- R-Nb2O5 (C2/m), -3% uniaxial strain along [001], other dimensions held: DFT-PBEsol average electronic part of the relative permittivity 5.727, long-wavelength index of refraction (isotropic average) 2.393; vs experiment: unstrained Nb2O5 (B, C2/c): refractive index 2.64 (at 632.8 nm)
- trigonal rubidium tin indium chloride RbSnInCl6 (P312, trigonal): DFT-PBEsol average electronic part of the relative permittivity 3.061, long-wavelength index of refraction (isotropic average) 1.750
- hexagonal At2Pb (P6_3mc, hexagonal), +1.2% axial strain in the [11-20] direction: DFT (LDA) energy relative to the unstrained structure 0.410 meV/atom, uniaxial stress (+ tensile, − compressive) 0.263 GPa
- AlB2-type zirconium diboride: GAM mean density of states in a window of roughly ±0.4 eV centred on EF 0.098 states/eV per atom, direction-averaged ωp 4.495 eV, in-plane Drude plasma frequency 4.635 eV, c-axis unscreened plasma energy 4.199 eV, ρ0λ averaged over transport directions 22.89 10⁻¹⁶ Ω m², ρ0λ within the basal plane 21.13 10⁻¹⁶ Ω m²